First-principles data

DFT-LDA gives a (100) surface slab of VO₂ (~9 Å thick, outermost O replaced by Se) a work function of 5.39 eV.
HSE06@PBE predicts that the (1 1 0) facet of tetragonal LiAgF₂ (I-42d) (9.2 Å thick film) has a calculated bandgap of 3.58 eV.
PBE+D3 predicts that the (11-20) surface of In4AlPAs4 (R3m) (4.3 Å film) has an ionization energy of 5.23 eV.
DFT-LDA predicts that Se substituting for Te in C2As2Te (P-3m1) (1 in 7) has an average DOS within approximately ±0.4 eV of the Fermi level of 0.251 states/eV per atom.
GGA-PBE predicts that Ni5AgIn6 (Pmmm) has an average DOS within approximately ±0.4 eV of the Fermi level of 0.530 states/eV per atom.
GGA-PBEsol predicts that a 2D sheet of ordered PbTe₀.₂₅Se₀.₇₅ has an E_f of -0.36 eV per atom.
GGA-PBE gives the (1 1 0) facet of orthorhombic Si₂CGe (Pmn2₁) (12.7 Å thick film) an E_surf of 1.45 J m-2.
GGA-PBEsol predicts that Mn substituting for Fe (next to 8 Fe) in Fe9Co7 (Pm-3m) (1 in 18) has a substitution energy of 0.47 eV.